DFT results

ordered SnSe0.5Te0.5 [R-3m, No. 166], at 3 GPa / DFT-PBEsol (remark: without LO-TO splitting) / maximum zone-center phonon frequency (no LO-TO splitting): 136 cm⁻¹
Y3BiO4Se2 [Amm2], -0.5% biaxial strain in the (010) plane / revPBE / orientationally averaged effective hole mass (harmonic average): 0.629 m_0
KScZr2O6 [Pmm2, No. 25], at 3 GPa / DFT-PBEsol (remark: doubtful) / orientationally averaged effective hole mass (harmonic average): 2.166 m_0
ordered Ga0.5Al0.5N [P3m1, No. 156] / DFT-PBEsol / cell volume per atom: 10.9 A^3/atom
Ta3Nb3Ge2 [R32] / PET-OMAD-S (machine-learned potential) / elastic stiffness constant C44: 83.54 GPa
SnGe2 [P3m1] / PET-OMAD-S (machine-learned potential) / ΔE_f: 0.06 eV/atom
Li2GaAlO4 [C2/m, No. 12] / DFT-PBE / average electron effective mass: 0.47 m_0
Ge4S2SeTe [Pm], +1% uniaxial strain along [100] / rev-vdW-DF2 / energy relative to the unstrained structure: 0.186 meV/atom / σ_uniaxial (tensile > 0): 0.212 GPa